Calculated properties

HfZr2Se6 in R-3, #148, two-dimensional crystal, 2-layer | DFT-LDA | ionization potential 5.80 eV
TaTiB4 in P6/mmm, #191, neutral missing Ta atom (v_{Ta}), supercell of 24 atoms | GGA-PBEsol | average nearest-neighbor outward relaxation at the defect site -0.039 Å | maximum host-atom displacement 0.043 Å